Calculated properties

Calculations on the neutral Si_Sn defect (site 1 of 2) in Sn₃Si₁₁ (space group I-4m2) (Sn-rich environment, 28 atoms per supercell) with PET-MAD-S 1.6 (machine-learned potential) yield a formation energy E_f of -0.46 eV.